Calculated properties

hybrid DFT (HSE06) run on trigonal Ba2Sr7 (P-31m), neutral Ba antisite on the Sr site (next to 2 Ba and 10 Sr), 27-atom cell (remark: doubtful) finished: computed HOMO-LUMO gap = 0.087 eV
hybrid DFT (HSE06) run on monoclinic NiBiF5 (C2/c), Fe-on-Ni substitution, 1 in 4 (remark: not the ground state) finished: computed HOMO-LUMO gap = 3.069 eV, total spin moment ms of the cell = 10 μ_B, maximum atom-resolved spin moment = 3.574 μ_B
optB86b-vdW run on orthorhombic CaSn4Se5 (Immm), Bi-on-Sn substitution (site 2 of 2), 1 in 12 finished: computed HOMO-LUMO gap = 0.000 eV
hybrid DFT (HSE06) run on orthorhombic La4P3Sb (Pmmm), Ge-on-P substitution (site 2 of 2), 1 in 12 finished: computed HOMO-LUMO gap = 0.000 eV
PBE0 run on ZrTi3C2Se2 (P3m1), neutral Se-on-Ti antisite (site 1 of 3), 32-atom cell finished: computed HOMO-LUMO gap = 0.000 eV
WC run on triclinic In3Ga4As2Sb5 (P1), neutral missing Sb atom (site 3 of 5), 28-atom cell finished: computed HOMO-LUMO gap = 0.000 eV
DFT-PBEsol run on orthorhombic Ge7C (Imm2), neutral missing Ge atom (site 7 of 7), 32-atom cell finished: computed HOMO-LUMO gap = 0.000 eV
LAK run on trigonal AcHgO6I (P312), neutral I self-interstitial, 27-atom cell finished: computed HOMO-LUMO gap = 0.943 eV